## NaMn3Te4 [P6_3/mmc]
a learned potential, on a structure that the potential relaxed and DFT didn't results
V_MLIP (MLIP-relaxed geometry, not DFT-relaxed): 26.14 Å³/atom
energy of formation ΔE_f from a machine-learned interatomic potential at the geometry optimized with that potential rather than DFT: -0.623 eV per atom
energy relative to competing phases from a machine-learning potential, on a geometry optimized with the potential but not with DFT: 24 meV atom⁻¹

## LiBOF2 [Pna2_1]
PBE results
mean atomic volume: 10.5 Å³/atom

## Zn2Mn3O8 [R-3m]
r2SCAN+U results
mean atomic volume: 10.4 Å³/atom

## MoSCl [F-43m]
PBE results
total magnetic moment per atom: 0.00 μ_B/atom